HSE06 run on vacancy-compensated Be-doped HfO2 (monoclinic, P21/c) with 6.25% Be on cation sites and 3.12% vacancies on O sites, unstressed, disorder represented by a single Hf30Be2O62 quasirandom cell finished: average low-frequency dielectric constant at constant strain = 15.7, lowest principal static dielectric constant at constant strain = 13.7, intermediate principal low-frequency dielectric constant at constant strain, ionic plus electronic = 16.1, highest principal static k value at fixed strain = 17.3
PBEsol run on cerium-doped ZrO2, monoclinic P21/c polymorph, 6.25% cation-site doping, Zr30Ce2O64 SQS supercell, one configuration, matched to the polar phase's (001) plane at +3% biaxial strain, own lowest-energy orientation (remark: not checked against measurements) finished: average low-frequency dielectric constant at constant strain = 21.8, static out-of-plane κ at fixed strain, long and twofold axes in the film plane = 24.0, average high-frequency dielectric constant ε∞ = 5.42, lowest principal static dielectric constant at constant strain = 18.7, intermediate principal low-frequency dielectric constant at constant strain, ionic plus electronic = 22.7, highest principal static k value at fixed strain = 24.0
LDA run on ZrO2 in the tetragonal P42/nmc structure with Sc replacing 12.5% of the cations and F replacing 6.25% of the anions, unstressed, disorder represented by a single Zr28Sc4O60F4 quasirandom cell (remark: the same calculation in r2SCAN+rVV10 missed its lab check) finished: average low-frequency dielectric constant at constant strain = 41.4, lowest principal static dielectric constant at constant strain = 20.5, intermediate principal low-frequency dielectric constant at constant strain, ionic plus electronic = 46.2, highest principal static k value at fixed strain = 57.5
r²SCAN run on monoclinic HfO2 (P21/c) alloyed with Gd and Ta at 12.5% and 12.5% of the metal sites, respectively, unstressed, disorder represented by a single Hf24Gd4Ta4O64 quasirandom cell finished: average low-frequency dielectric constant at constant strain = 19.2, lowest principal static dielectric constant at constant strain = 15.5, intermediate principal low-frequency dielectric constant at constant strain, ionic plus electronic = 20.0, highest principal static k value at fixed strain = 22.1
PBEsol run on monoclinic (P21/c) Hf0.25Zr0.75O2 with Gd on 12.5% of the cation sites and compensating vacancies on 3.12% of the O sites, stress-free, one quasi-random Zr21Hf7Gd4O62 cell finished: average low-frequency dielectric constant at constant strain = 19.9, lowest principal static dielectric constant at constant strain = 17.1, intermediate principal low-frequency dielectric constant at constant strain, ionic plus electronic = 20.4, highest principal static k value at fixed strain = 22.2
r²SCAN+rVV10 run on titanium-doped HfO2, monoclinic P21/c polymorph, 6.25% cation-site doping, Hf30Ti2O64 SQS supercell, one configuration, matched to the polar phase's (001) plane at 0% biaxial strain, own lowest-energy orientation (remark: not checked against measurements) finished: average low-frequency dielectric constant at constant strain = 18.6, static κ normal to the film at fixed strain, long axis out-of-plane, 2-fold axis in-plane = 15.3, average high-frequency dielectric constant ε∞ = 4.74, lowest principal static dielectric constant at constant strain = 14.8, intermediate principal low-frequency dielectric constant at constant strain, ionic plus electronic = 20.1, highest principal static k value at fixed strain = 20.8
PBEsol run on rutile TiO2 supercell (8 formula units) with 1 Si substituting for Ti, (110) film clamped to the lattice of SnO2, space group P1, the ideal rutile cell's axes a ≤ b, single domain at 0 K and fixed strain (remark: the same calculation in r2SCAN+rVV10 missed its lab check; for one orientation of the dopants; the cell is polar, so this may be a frozen ferroelectric's response; undoped rutile TiO2 comes out much too soft) finished: average static permittivity ⟨εs⟩ = 41.8, static k value in the film thickness direction = 35.7, static relative permittivity along the a axis = 41.8, static permittivity in the b direction = 39.3, static dielectric constant along c = 44.3
r²SCAN+rVV10 with PBEsol's Born charges and ε∞ run on perovskite LaLuO3, (001) film at +1% biaxial strain, space group P21/m, pseudocubic axes a ≤ b, single domain at 0 K and fixed strain (remark: not checked against measurements) finished: average static permittivity ⟨εs⟩ = 30.6, static k value in the film thickness direction = 26.5, static relative permittivity along the a axis = 30.4, static permittivity in the b direction = 34.9, static dielectric constant along c = 26.4
r²SCAN+rVV10 run on polar orthorhombic (Pca21) ZrO2 with La on 6.25% of the cation sites, Gd on 6.25% of the cation sites and compensating vacancies on 3.12% of the O sites, stress-free, one quasi-random Zr28La2Gd2O62 cell (remark: the polar phase is strongly distorted; linear only in small fields) finished: average low-frequency dielectric constant at constant strain = 30.7, static relative permittivity εr along the long axis a at constant strain = 22.8, static dielectric constant along b at fixed strain = 28.2, clamped static relative permittivity along the polar axis c = 41.1
HSE06 run on monoclinic (P21/c) HfO2 with Gd on 3.12% of the cation sites and Nb on 3.12% of the cation sites, stress-free, one quasi-random Hf30GdNbO64 cell finished: average low-frequency dielectric constant at constant strain = 17.5, lowest principal static dielectric constant at constant strain = 14.6, intermediate principal low-frequency dielectric constant at constant strain, ionic plus electronic = 18.1, highest principal static k value at fixed strain = 19.9
r²SCAN+rVV10 run on vacancy-compensated Mg-doped Pca2₁ ZrO2, Mg on 3.12% of cation sites and vacancies on 1.56% of O sites, (111) film, εxx = εyy = 0%, single SQS cell (Zr31MgO63) (remark: not checked against measurements) finished: average low-frequency dielectric constant at constant strain = 25.0, static relative permittivity εr along the film normal at constant strain = 25.4, average high-frequency dielectric constant ε∞ = 4.98, static relative permittivity εr along the long axis a at constant strain = 21.1, static dielectric constant along b at fixed strain = 26.4, clamped static relative permittivity along the polar axis c = 27.5
HSE06 run on Pca2_1 ZrO2:Si with 6.25% Si on the cation sublattice and 3.12% uncompensated O vacancies on the O sublattice, unstressed, disorder represented by a single Zr30Si2O62 quasirandom cell (remark: not checked against measurements) finished: average low-frequency dielectric constant at constant strain = 25.1, average high-frequency dielectric constant ε∞ = 4.87, static relative permittivity εr along the long axis a at constant strain = 19.9, static dielectric constant along b at fixed strain = 26.7, clamped static relative permittivity along the polar axis c = 28.7
r²SCAN run on P21/c-phase ZrO2 with 3.12% of the cation sites taken by Sc and 1.56% of the anion sites taken by Cl, unstressed, disorder represented by a single Zr31ScO63Cl quasirandom cell finished: average low-frequency dielectric constant at constant strain = 20.6, lowest principal static dielectric constant at constant strain = 16.9, intermediate principal low-frequency dielectric constant at constant strain, ionic plus electronic = 21.7, highest principal static k value at fixed strain = 23.2
r²SCAN+rVV10 with PBEsol's Born charges and ε∞ run on rutile TiO2 supercell (8 formula units) with 1 Al and 1 V substituting for Ti atoms, lowest-energy ordering found, stress-free lattice, symmetry P1, ideal rutile axes chosen so that a ≤ b, single domain, mechanically clamped response at 0 K (remark: this method missed its lab check; the cell is polar, so this may be a frozen ferroelectric's response; undoped rutile TiO2 comes out much too soft) finished: average static permittivity ⟨εs⟩ = 57.1, static relative permittivity along the a axis = 52.7, static permittivity in the b direction = 55.7, static dielectric constant along c = 63.0
LDA run on Sr/Mo co-substituted Pca2₁ ZrO2 (Sr on 3.12% of cation sites, Mo on 3.12% of cation sites), unstressed, disorder represented by a single Zr30SrMoO64 quasirandom cell finished: average low-frequency dielectric constant at constant strain = 26.1, static relative permittivity εr along the long axis a at constant strain = 22.5, static dielectric constant along b at fixed strain = 28.2, clamped static relative permittivity along the polar axis c = 27.6
r²SCAN+rVV10 run on tetragonal (P42/nmc) Hf0.5Zr0.5O2 with Ba on 6.25% of the cation sites and compensating vacancies on 3.12% of the O sites, stress-free, one quasi-random Hf15Zr15Ba2O62 cell (remark: this method missed its lab check; the tetragonal cell is distorted, and is tetragonal only on average; linear only in small fields) finished: average low-frequency dielectric constant at constant strain = 39.4, lowest principal static dielectric constant at constant strain = 26.3, intermediate principal low-frequency dielectric constant at constant strain, ionic plus electronic = 29.3, highest principal static k value at fixed strain = 62.7
PBEsol run on perovskite BaZrO3:Ca (6 Ca_Ba per 8 f.u.), single SQS realization, relaxed to zero stress then held at constant strain, P42mc symmetry, a ≤ b ≤ c in the pseudocubic frame, monodomain state at 0 K (remark: the same calculation in r2SCAN+rVV10 missed its lab check; the perovskite cell's tilts and polarity may come from its cation order; a very soft mode makes the permittivity uncertain along one axis; the cell is polar, so this may be a frozen ferroelectric's response) finished: average static permittivity ⟨εs⟩ = 71.1, static relative permittivity along the a axis = 38.2, static permittivity in the b direction = 87.5, static dielectric constant along c = 87.5
r²SCAN run on polar orthorhombic (Pca21) ZrO2 with Sr on 6.25% of the cation sites and compensating vacancies on 3.12% of the O sites, stress-free, one quasi-random Zr30Sr2O62 cell finished: average low-frequency dielectric constant at constant strain = 26.6, static relative permittivity εr along the long axis a at constant strain = 23.2, static dielectric constant along b at fixed strain = 26.7, clamped static relative permittivity along the polar axis c = 29.8
PBEsol run on anatase TiO2, (100) film at -2% biaxial strain, space group Imma, the ideal anatase cell's axes, single domain at 0 K and fixed strain (remark: the same calculation in r2SCAN+rVV10 missed its lab check) finished: average static permittivity ⟨εs⟩ = 52.7, static k value in the film thickness direction = 87.9, static relative permittivity along the a axis = 87.9, static permittivity in the b direction = 44.0, static dielectric constant along c = 26.2
r²SCAN+rVV10 run on P42/nmc-phase Hf0.5Zr0.5O2 (tetragonal), Hf16Zr16O64 SQS supercell, one configuration, matched to the polar phase's (111) plane at 0% biaxial strain, own lowest-energy orientation (remark: this method missed its lab check; functionals disagree widely) finished: average low-frequency dielectric constant at constant strain = 61.1, static ε^S33 in the film frame, fourfold axis at ~55° to the film normal = 66.4, lowest principal static dielectric constant at constant strain = 17.5, intermediate principal low-frequency dielectric constant at constant strain, ionic plus electronic = 73.4, highest principal static k value at fixed strain = 92.5
r²SCAN run on La/Nb co-substituted Pca2₁ HfO2 (La on 6.25% of cation sites, Nb on 6.25% of cation sites), (001) film, εxx = εyy = 0%, single SQS cell (Hf28La2Nb2O64) (remark: not checked against measurements) finished: average low-frequency dielectric constant at constant strain = 24.4, static relative permittivity εr along the film normal at constant strain = 25.1, average high-frequency dielectric constant ε∞ = 4.81, static relative permittivity εr along the long axis a at constant strain = 21.1, static dielectric constant along b at fixed strain = 27.0, clamped static relative permittivity along the polar axis c = 25.1
r²SCAN+rVV10 run on Pca2_1 ZrO2:Sn with 3.12% Sn on the cation sublattice and 3.12% uncompensated O vacancies on the O sublattice, unstressed, disorder represented by a single Zr31SnO62 quasirandom cell (remark: not checked against measurements) finished: average low-frequency dielectric constant at constant strain = 27.1, average high-frequency dielectric constant ε∞ = 5.45, static relative permittivity εr along the long axis a at constant strain = 23.7, static dielectric constant along b at fixed strain = 28.4, clamped static relative permittivity along the polar axis c = 29.2
PBEsol run on perovskite SrHfO3 with 1 Hf vacancy and 2 O vacancies in 8 formula units, lowest arrangement found, stress-free, space group P1, pseudocubic axes a ≤ b ≤ c, single domain at 0 K and fixed strain (remark: the same calculation in r2SCAN+rVV10 missed its lab check) finished: average static permittivity ⟨εs⟩ = 24.2, static relative permittivity along the a axis = 22.8, static permittivity in the b direction = 27.0, static dielectric constant along c = 22.8
r²SCAN run on B-doped, O-deficient tetragonal Hf0.5Zr0.5O2 (P42/nmc) with B on 6.25% of cation sites and compensating vacancies on 1.56% of O sites, unstressed, disorder represented by a single Hf15Zr15B2O63 quasirandom cell (remark: the same calculation in r2SCAN+rVV10 missed its lab check; the tetragonal cell is distorted, and is tetragonal only on average) finished: average low-frequency dielectric constant at constant strain = 28.3, lowest principal static dielectric constant at constant strain = 24.1, intermediate principal low-frequency dielectric constant at constant strain, ionic plus electronic = 28.4, highest principal static k value at fixed strain = 32.4